Calculated properties

Formula; Symmetry; Case; Functional; Nearest O–Nb separation [Å]; Nearest O–C separation [Å]
cubic C1 Nb1; Fm-3m; oxygen at an interstitial site (O(i)), alternative low-energy site, O kicks out a host C atom and occupies its site, coordinated by 6 Nb and 1 C, 0.36 Å from the nearest ideal C position, with host C displaced off-lattice; r2SCAN meta-GGA; 2.18; 2.47